* orthorhombic Rb2PdF3Br [Amm2]: HSE06 theoretical band gap E_g 3.07 eV